Calculated properties

[r2SCAN] MgMn7O8 (Cm, monoclinic): largest single-site spin moment (m_max) = 4.420 Bohr magnetons